{"formula": "amorphous phase of In-Ga-Zn-O with 3:2:1 cation stoichiometry", "case": "In atom (neighbours O at 2.11, 2.12, 2.12 and 2.18 Å; nearest metal In at 3.17 Å; 3.79 Å from the defect) at an O vacancy holding one H (charge 0; as H on metal; the missing O was bonded to 1 In, 1 Ga and 1 Zn; nearest metals Zn at 1.9 Å, Ga at 1.9 Å, In at 2.2 Å, Ga at 3.3 Å and Ga at 3.8 Å)", "xc": "r²SCAN", "remark": "not checked against measurements; a learned potential made the glass; this method's Ga and In couplings were 30 to 70% too small in two measured radicals; the isotropic part lacks core polarization; this form is never the stable one in HSE06", "isotropic ¹¹⁵In hyperfine coupling [MHz]": 1859, "principal ¹¹⁵In hyperfine value (smallest in size) [MHz]": 1807, "principal ¹¹⁵In hyperfine value (middle in size) [MHz]": 1809, "principal ¹¹⁵In hyperfine value (largest in size) [MHz]": 1962}